First-principles data

PtIr$_{3}$Ge$_{4}$ (Pm), Al$_\text{Ge}$ (next to 4 Ir and 2 Pt), on 1 of 16 sublattice sites by GGA-PBEsol -> D(E) averaged from about 0.4 eV below to about 0.4 eV above E$_{F}$ 0.400 states/eV per atom
CuIrMg$_{4}$ (P4/mmm), neutral Cu$_\text{Mg}$ (13-fold site), 24-atom supercell by AM05 -> D(E) averaged from about 0.4 eV below to about 0.4 eV above E$_{F}$ 0.328 states/eV per atom
InPdTiMg (P4mm) by r²SCAN+rVV10 -> D(E) averaged from about 0.4 eV below to about 0.4 eV above E$_{F}$ 0.729 states/eV per atom
Al$_{7}$Ti (Fm$\bar{3}$m), neutral V$_\text{Al}$ (next to 12 Al), 32-atom supercell by GGA-PBEsol -> D(E) averaged from about 0.4 eV below to about 0.4 eV above E$_{F}$ 0.596 states/eV per atom
Hf$_{3}$CSb (Cmcm), Cl$_\text{C}$, on 1 of 6 sublattice sites by r²SCAN+D3(BJ)-ATM -> D(E) averaged from about 0.4 eV below to about 0.4 eV above E$_{F}$ 0.373 states/eV per atom
L10 CuAu (P4/mmm) by HSE (remark: doubtful: it relaxed to a cell whose proportions differ from the given one's by over 8%) -> D(E) averaged from about 0.4 eV below to about 0.4 eV above E$_{F}$ 0.214 states/eV per atom
NiLaSiN (P4/nmm), neutral Si$_\text{Ni}$, 32-atom supercell by GGA-PBEsol -> D(E) averaged from about 0.4 eV below to about 0.4 eV above E$_{F}$ 0.363 states/eV per atom
Sn3GeCSi7 (Cm) by r²SCAN -> D(E) averaged from about 0.4 eV below to about 0.4 eV above E$_{F}$ 0.102 states/eV per atom
Al$_{6}$Ti$_{12}$CN$_{5}$ (P$\bar{3}$1m) by r²SCAN+rVV10 -> D(E) averaged from about 0.4 eV below to about 0.4 eV above E$_{F}$ 0.428 states/eV per atom
WNiAl2 (Fm-3m) by LDA -> D(E) averaged from about 0.4 eV below to about 0.4 eV above E$_{F}$ 0.820 states/eV per atom
NiOsY$_{2}$Si$_{2}$Ge$_{2}$ (Pm) by HSE -> D(E) averaged from about 0.4 eV below to about 0.4 eV above E$_{F}$ 0.368 states/eV per atom, formation energy referenced to the Amm2 phases of Y$_{2}$OsNiGe$_{4}$ and Y$_{2}$OsNiSi$_{4}$ 0.888 meV/atom
Ta2WV3C6 (C2/m), neutral Ta-on-V antisite (site 2 of 2), 24-atom cell by r²SCAN+SOC -> D(E) averaged from about 0.4 eV below to about 0.4 eV above E$_{F}$ 0.396 states/eV per atom